Formula; Symmetry; Method; Result
Ce3Tl5 intermetallic; Cmcm; r2SCAN; "5d-projected local density of states at the Fermi level per eV per cerium atom 0.82; 4f-projected local density of states at the Fermi level per eV per cerium atom 0.38; 6s-projected local density of states at the Fermi level per eV per thallium atom 0.028; 6p-projected local density of states at the Fermi level per eV per thallium atom 0.33"
K4InNp3Se8; R-3m; r2SCAN+rVV10; "absolute local spin moment on Np including SOC 3.53 μ_B; net spin magnetic moment including spin–orbit interaction 11.55 μB per formula unit"
BaPd2Al9 intermetallic; P6/mmm; r2SCAN; "ε_2 at 0.5 eV excluding the intraband (Drude) term 52; ε_2 at 0.75 eV excluding the intraband (Drude) term 35; ε_2 at 1 eV excluding the intraband (Drude) term 24; ε_2 at 1.25 eV excluding the intraband (Drude) term 26; ε_2 at 1.5 eV excluding the intraband (Drude) term 34; ε_2 at 2 eV excluding the intraband (Drude) term 40"
samarium rhodium silicide (SmRhSi3); I4mm; r2SCAN; "reflectivity (450 nm) 52 %; reflectivity (550 nm) 55 %; reflectivity (633 nm) 56 %; reflectivity (650 nm) 56 %"